DFT results

Task: estimate the DFT code (r2SCAN) result for 4H-SiC, doped with 10^19.55 cm⁻³ Al, grown at 1950 °C with anion share 0.5 and 10^−1 bar of hydrogen (remark: hydrogen from H2 or its compound with the anion, whichever gives it the lower chemical potential).
Answer: log10 of the holes per cm³ 18.81, acceptor level 0.160 eV, log10 of the compensating charge per cm³ 14.57 and supersaturation -0.727 eV

Task: estimate the HSE06 defect energies in mass action result for cadmium-doped InSe with a dopant concentration of 10^17.1 cm⁻³, grown at 570 °C and anion share 1.
Answer: log10 of the holes per cm³ 16.67, log10 of the compensating charge per cm³ 15.11, log10 of the solubility per cm³ 16.43 and supersaturation 0.165 eV

Task: estimate the VASP (PBEsol with hybrid band edges) result for CuInSe2, doped with 10^17.2 cm⁻³ Li, grown at 600 °C with anion share 0.4 and copper share 0.8.
Answer: log10 of the holes per cm³ 4.294, log10 of the compensating charge per cm³ 19.23 and supersaturation -0.793 eV

Task: estimate the VASP (PBEsol with hybrid band edges) result for GaAs, doped with 10^19.5 cm⁻³ Be, grown at 700 °C with anion share 0.9.
Answer: log10 of the holes per cm³ 19.48, log10 of the solubility per cm³ 19.72 and supersaturation -0.0897 eV